Calculated properties

Task: estimate the PET-OMAD-S (machine-learned potential) result for tetragonal In2B2AsSb3 (No. 115) (remark: without LO-TO splitting).
Answer: highest phonon wavenumber at q = 0 (without LO–TO splitting) 525 cm-1

Q: What does HSE give for ZnSn2 (Fm-3m) (remark: without LO-TO splitting)?
A: The highest phonon wavenumber at q = 0 (without LO–TO splitting) is 118 cm-1.

Q: What does DFT-LDA give for trigonal TlMgO6I (No. 149) (remark: without LO-TO splitting)?
A: The highest phonon wavenumber at q = 0 (without LO–TO splitting) is 698 cm-1.

Q: What does r²SCAN give for tetragonal AlCs2Cl5 (No. 107) (remark: without LO-TO splitting)?
A: The highest phonon wavenumber at q = 0 (without LO–TO splitting) is 446 cm-1.

Task: estimate the GGA-PBEsol result for orthorhombic SnZnAuTi (No. 47) (remark: without LO-TO splitting).
Answer: highest phonon wavenumber at q = 0 (without LO–TO splitting) 254 cm-1

Q: What does GGA-PBEsol give for trigonal AlGa2N3 (No. 164) (remark: without LO-TO splitting)?
A: The highest phonon wavenumber at q = 0 (without LO–TO splitting) is 694 cm-1.

Task: estimate the optB88-vdW result for trigonal Mg5CaAs4 (No. 164) (remark: without LO-TO splitting).
Answer: highest phonon wavenumber at q = 0 (without LO–TO splitting) 302 cm-1

Task: estimate the GGA-PBEsol result for rhombohedral Ti3O (No. 167) (lattice parameters set to Zr3O values) (remark: without LO-TO splitting).
Answer: highest phonon wavenumber at q = 0 (without LO–TO splitting) 338 cm-1

Q: What does GGA-PBEsol give for tetragonal AlAgTa2 (No. 139) (remark: without LO-TO splitting)?
A: The highest phonon wavenumber at q = 0 (without LO–TO splitting) is 297 cm-1.

Task: estimate the SevenNet-0 (machine-learned potential) result for tetragonal Cu2LuLaO2Se2 (No. 99) (remark: without LO-TO splitting).
Answer: highest phonon wavenumber at q = 0 (without LO–TO splitting) 466 cm-1

Task: estimate the r²SCAN result for orthorhombic manganese phosphide (No. 63) (remark: without LO-TO splitting).
Answer: highest phonon wavenumber at q = 0 (without LO–TO splitting) 491 cm-1

Task: estimate the GGA-PBEsol result for monoclinic KHI2 (No. 15) (remark: without LO-TO splitting).
Answer: highest phonon wavenumber at q = 0 (without LO–TO splitting) 1002 cm-1

Q: What does SevenNet-l3i5 (machine-learned potential) give for tetragonal SbAsO4 (No. 88) (remark: without LO-TO splitting)?
A: The highest phonon wavenumber at q = 0 (without LO–TO splitting) is 728 cm-1.

Q: What does HSE give for SiGe7 (P-4m2) (-1% uniaxial strain along [110]) (remark: without LO-TO splitting)?
A: The highest phonon wavenumber at q = 0 (without LO–TO splitting) is 406 cm-1.

Task: estimate the PBEsol+U+D3(BJ) result for Sr2BiSbO6 (R-3) (remark: without LO-TO splitting).
Answer: highest phonon wavenumber at q = 0 (without LO–TO splitting) 674 cm-1

Task: estimate the r²SCAN result for rhombohedral ordered Rb2Se0.5Te0.5 (No. 166) (biaxial ε_∥ = -3.6%, (11-20) plane) (remark: without LO-TO splitting).
Answer: highest phonon wavenumber at q = 0 (without LO–TO splitting) 116 cm-1

Task: estimate the GGA-PBEsol result for Mo3VSi4 (Pmmm) (remark: without LO-TO splitting).
Answer: highest phonon wavenumber at q = 0 (without LO–TO splitting) 413 cm-1

Task: estimate the HSE result for orthorhombic CdSrBaCl6 (No. 44) (remark: without LO-TO splitting).
Answer: highest phonon wavenumber at q = 0 (without LO–TO splitting) 219 cm-1

Q: What does EAM (force field) give for orthorhombic Pd3Ta (No. 59) (lattice parameters set to TaNi3 values) (remark: without LO-TO splitting)?
A: The highest phonon wavenumber at q = 0 (without LO–TO splitting) is 357 cm-1.

Task: estimate the GGA-PBEsol result for Ta2Ru2IrCo3 (C2/m) (remark: without LO-TO splitting).
Answer: highest phonon wavenumber at q = 0 (without LO–TO splitting) 277 cm-1

Task: estimate the GGA-PBEsol result for tetragonal InGa2PBi2 (No. 119) (remark: without LO-TO splitting).
Answer: highest phonon wavenumber at q = 0 (without LO–TO splitting) 283 cm-1

Q: What does GGA-PBEsol give for tetragonal Mg4Sr (No. 87) (remark: without LO-TO splitting)?
A: The highest phonon wavenumber at q = 0 (without LO–TO splitting) is 278 cm-1.

Q: What does GGA-PBEsol give for tetragonal Cu8Cr (No. 139) (remark: without LO-TO splitting)?
A: The highest phonon wavenumber at q = 0 (without LO–TO splitting) is 257 cm-1.

Q: What does r²SCAN give for rhombohedral Sb4Al3PAs6 (No. 160) (remark: without LO-TO splitting)?
A: The highest phonon wavenumber at q = 0 (without LO–TO splitting) is 478 cm-1.

Task: estimate the r²SCAN result for InAsS (P21/m) (remark: without LO-TO splitting).
Answer: highest phonon wavenumber at q = 0 (without LO–TO splitting) 295 cm-1

Q: What does HISS give for PdAuAgIn (I-4m2) (remark: without LO-TO splitting)?
A: The highest phonon wavenumber at q = 0 (without LO–TO splitting) is 163 cm-1.

Q: What does GGA-PBEsol give for Cs2SeCl4Br2 (I4/mmm) (remark: without LO-TO splitting)?
A: The highest phonon wavenumber at q = 0 (without LO–TO splitting) is 262 cm-1.

Q: What does r²SCAN give for monoclinic TaAg3S2Te2 (No. 5) (lattice parameters set to Ag3BiS2Te2 values) (remark: without LO-TO splitting)?
A: The highest phonon wavenumber at q = 0 (without LO–TO splitting) is 384 cm-1.

Q: What does r²SCAN give for orthorhombic RhY2Ge (No. 38) (remark: without LO-TO splitting)?
A: The highest phonon wavenumber at q = 0 (without LO–TO splitting) is 206 cm-1.

Task: estimate the r²SCAN result for TaIr (P4/mmm) (+0.5% uniaxial strain along [100]) (remark: without LO-TO splitting).
Answer: highest phonon wavenumber at q = 0 (without LO–TO splitting) 176 cm-1

Task: estimate the r²SCAN result for K2HgSiS3Se (Cm) (remark: without LO-TO splitting).
Answer: highest phonon wavenumber at q = 0 (without LO–TO splitting) 520 cm-1

Task: estimate the r²SCAN result for orthorhombic zirconium molybdate (ε_[010] = +2%, uniaxial) (remark: without LO-TO splitting).
Answer: highest phonon wavenumber at q = 0 (without LO–TO splitting) 1013 cm-1